Simulation summary

PBEsol gives the band of the scissor of GeH2 bonded to Ge and Si (one mode per cell) at the reacting site after the step Ge2H6(g) → Ge2H5* + H* (at the two atoms of one dimer (bare Si and bare Si)) on Si (001) (2×1 phase, H-capped elsewhere) (2.4 nm² surface cell) (remark: not checked against measurements; the product may have lower forms) an out-of-plane IR intensity per cell of 14 km/mol.

PBE0-D3(BJ)/SMD//B3LYP-D4 with no outer waters gives the aqueous conversion of [Zr(C4H4O6)(OH)(H2O)4]⁺ (distorted pentagonal bipyramidal, singlet, ligand bound by 1 alcohol O and 1 carboxyl O, protonated at alcohol O and carboxyl O) to [Zr(C4H4O6)(OH)(H2O)5]⁺ (dodecahedral, singlet, ligand bound by 1 alcohol O and 1 carboxyl O, protonated at alcohol O and carboxyl O) (balanced by liquid water; ligand, in any protonation state: L-tartrate) (remark: not checked against measurements) a standard free energy change ΔG° at 25 °C of 21.5 kJ/mol.

transition-state theory with Eckart tunneling on PW6B95-D3(BJ)//ωB97X-D3(BJ) predicts that the gas-phase protolysis Ta(CH3O)I4 + CH3OH → Ta(CH3O)2I3 + HI (remark: the same calculation in ωB97M-V missed its lab check on rates) has a decadic logarithm of the reaction rate constant in cm³ per molecule per second at 100 °C in the high-pressure limit of -14.3, a decadic logarithm of the reaction rate constant in cm³ per molecule per second at 200 °C in the high-pressure limit of -14.5, a decadic logarithm of the reaction rate constant in cm³ per molecule per second at 300 °C in the high-pressure limit of -14.5 and a decadic logarithm of the reaction rate constant in cm³ per molecule per second at 400 °C in the high-pressure limit of -14.5.

r²SCAN+rVV10//rev-vdW-DF2 predicts that H loss from adsorbed SiH3N(CH3)2 to give SiH2N(CH3)2* and H* on the Ni/Si termination of NiSi(111) after preadsorption of 8.6 CO/nm² (supercell area of 1.16 nm²) (remark: the same calculation in rev-vdW-DF2 missed its lab check on clean surfaces' barriers; the barrier may be too high, as the path starts above the reactants' lowest state; the surface itself rearranges; the layer rearranges into a higher form than its reference, and a lower one may exist; it binds differently on the clean surface; the clean surface's value is doubtful) has a ΔΔE_TS (covered − clean, each vs. gas phase) of 1.82 eV.

r2SCAN predicts that Ru diffusion via vacancies in cubic ScAl (space group Pm-3m, no. 221) (from substitutional Ru on the Sc sublattice plus an Sc vacancy, the most stable pair having Ru on an Al site) has a Bader charge on Ru in the most stable configuration of -2.17 e, a magnetic moment of Ru in the lowest-energy state of 0 Bohr magnetons, a ground-state relaxation volume of -23.5 Å3, a nearest ruthenium-aluminum separation in the lowest-energy state of 2.72 Å and a nearest ruthenium-scandium separation in the lowest-energy state of 2.81 Å.

RPBE predicts that SiC (space group P63mc) (wurtzite structure, in shear on (0001) along [2-1-10], other stresses relaxed) has a τ_true at shear strain γ = 21% of 26.5 GPa, a τ_true at shear strain γ = 24.5% of 28.9 GPa, a τ_true at shear strain γ = 28% of 30.6 GPa, a τ_true at shear strain γ = 31.5% of 31.2 GPa, a τ_true at shear strain γ = 35% of 30.7 GPa and a τ_true at shear strain γ = 38.5% of 28.0 GPa.

ωB97M-V/SMD//B3LYP-D4 with 12 explicit outer waters gives the aqueous [Cr(H2PO4)2(H2O)4]⁺ ion (octahedral, quartet, ligand bound by 2 phosphoryl O, protonated at phosphoryl O ×4; ligand, in any protonation state: phosphate) a net intrinsic atomic orbital charge of the outer-sphere water molecules of 0.57 e.

r²SCAN+rVV10//rev-vdW-DF2 gives the dissociation of BH2N(C(CH3)(NCH3))(CH3)* into BHN(C(CH3)(NCH3))(CH3)* and H* on Ru(10-15) (remark: the same calculation in rev-vdW-DF2 missed its lab check; a lower, chelated state may have been missed) an activation energy from the adsorbed reactant of 0.13 eV.

HSE06 ΔSCF on r²SCAN+rVV10 geometries predicts that a Hf atom (bonded to 4 N, and to O of the surface) of intact adsorbed Hf(NEtMe)4 on clean bixbyite In2O3(111) surface (surface concentration Γ = 0.56 nm⁻²) (remark: not checked against measurements; less sure for a transition metal in a compound) has a chemical shift of the Hf 4f7/2 binding energy relative to hafnium bonded to 4 nitrogen atoms in gaseous tetrakis(ethylmethylamido)hafnium of 0.75 eV.

PBEsol on rescaled r²SCAN geometries gives a free-standing (0001) nanofilm (thickness 1.31 nm) of hexagonal TaSi2 (space group P6_222, no. 180) (6-atomic-layer-thick film) a DOS at EF of 0.700 states/(eV atom).

HSE06 + one-dimensional multiphonon theory gives V_{N}–Zn_{Ga} in α-GaN (N↑ − N↓ equivalent to 1 μB at q = +1 and 0 μB at q = 0) (remark: one charge is never the lowest (negative U); other routes probably dominate; such values missed their lab check badly, and real capture can be far faster) an electron capture cross section by direct multiphonon emission at room temperature for the defect in charge state +1 of 1.1e-18 cm², an electron capture cross section by direct multiphonon emission at 150 K for the defect in charge state +1 of 5.5e-20 cm², an electron capture cross section by direct multiphonon emission at 450 K for the defect in charge state +1 of 1.2e-17 cm², a Cn (300 K, direct multiphonon capture, defect charge q = +1 before capture) of 2.9e-11 cm³/s and a thermal activation energy of σn near 300 K, electron capture at q = +1 of 0.15 eV.

r²SCAN+rVV10 predicts that the band of the Ru-C stretch of CH bonded to two C and Ru (one mode per cell) at the reacting site before the step O-Ru(C5H5)* + H2O → O-Ru(OH)* + CpH (earlier: RuCp2 binds at O-H and loses Cp as CpH) on hydroxylated α-cristobalite SiO2(101) (single silanols, 4.9 OH/nm²) (1.6 nm² surface cell) (remark: not checked against measurements; less sure, as it couples to atoms that were held) has an out-of-plane IR intensity per cell of 0.3 km/mol.